We ran r²SCAN on monoclinic Nb6C5 (C2/m) and found that its surface formation energy of the most favourable termination of the easiest face at the C-rich extreme is 1.90 J m-2 and its Φ (lowest-energy face, lowest-energy termination, C-rich limit) is 3.66 eV. When tetragonal Y5Al3C4 (P4/mbm, #127) is calculated with r²SCAN, the surface formation energy of the most favourable termination of the easiest face at the C-rich extreme is 1.13 J m-2 and the Φ (lowest-energy face, lowest-energy termination, C-rich limit) is 3.07 eV. When monoclinic Sc2VC2 (C2/c, #15) is calculated with r²SCAN, the surface formation energy of the most favourable termination of the easiest face at the C-rich extreme is 1.58 J m-2 and the Φ (lowest-energy face, lowest-energy termination, C-rich limit) is 3.27 eV. We ran r²SCAN on Hf2Ti3C4 (C2/m) and found that its surface formation energy of the most favourable termination of the easiest face at the C-rich extreme is 2.34 J m-2. We ran r²SCAN on hexagonal Ti4AgC3 (P63/mmc, #194) and found that its surface formation energy of the most favourable termination of the easiest face at the C-rich extreme is 0.75 J m-2 and its Φ (lowest-energy face, lowest-energy termination, C-rich limit) is 3.34 eV. We ran r²SCAN on HfTiC2 (R-3m) and found that its surface formation energy of the most favourable termination of the easiest face at the C-rich extreme is 1.78 J m-2 and its Φ (lowest-energy face, lowest-energy termination, C-rich limit) is 4.30 eV. When Ti5NbC3 (C2/m) (rich: C) is calculated with r²SCAN, the surface formation energy of the most favourable termination of the easiest face at the C-rich extreme is 1.91 J m-2 and the Φ (lowest-energy face, lowest-energy termination, C-rich limit) is 4.50 eV. When hexagonal Hf3InC2 (P63/mmc, #194) is calculated with r²SCAN, the surface formation energy of the most favourable termination of the easiest face at the C-rich extreme is 0.89 J m-2 and the Φ (lowest-energy face, lowest-energy termination, C-rich limit) is 4.22 eV. We ran r²SCAN on trigonal HfTa3C2 (P-3m1, #164) (rich: C) and found that its surface formation energy of the most favourable termination of the easiest face at the C-rich extreme is 2.28 J m-2 and its Φ (lowest-energy face, lowest-energy termination, C-rich limit) is 4.18 eV. We ran r²SCAN on Ti5Al2C3 MAX phase and found that its surface formation energy of the most favourable termination of the easiest face at the C-rich extreme is 1.63 J m-2 and its Φ (lowest-energy face, lowest-energy termination, C-rich limit) is 4.25 eV. We ran r²SCAN on ScNbC2 (R-3m) and found that its surface formation energy of the most favourable termination of the easiest face at the C-rich extreme is 1.53 J m-2 and its Φ (lowest-energy face, lowest-energy termination, C-rich limit) is 4.16 eV. We ran r²SCAN on tetragonal Hf4NbC5 (I4/mmm, #139) and found that its surface formation energy of the most favourable termination of the easiest face at the C-rich extreme is 1.70 J m-2 and its Φ (lowest-energy face, lowest-energy termination, C-rich limit) is 3.67 eV. We ran r²SCAN on rhombohedral Ti2Ta2C3 (R-3m, #166) (rich: C) and found that its surface formation energy of the most favourable termination of the easiest face at the C-rich extreme is 2.19 J m-2 and its Φ (lowest-energy face, lowest-energy termination, C-rich limit) is 4.37 eV. We ran r²SCAN on rhombohedral ordered Ta0.5Nb0.5C (R-3m, #166) and found that its surface formation energy of the most favourable termination of the easiest face at the C-rich extreme is 1.56 J m-2 and its Φ (lowest-energy face, lowest-energy termination, C-rich limit) is 3.61 eV. We ran r²SCAN on hexagonal Ti4CdC3 (P63/mmc, #194) (rich: C) and found that its surface formation energy of the most favourable termination of the easiest face at the C-rich extreme is 0.86 J m-2 and its Φ (lowest-energy face, lowest-energy termination, C-rich limit) is 4.44 eV. When hexagonal Hf4PbC3 (P63/mmc, #194) is calculated with r²SCAN, the surface formation energy of the most favourable termination of the easiest face at the C-rich extreme is 0.47 J m-2 and the Φ (lowest-energy face, lowest-energy termination, C-rich limit) is 4.81 eV.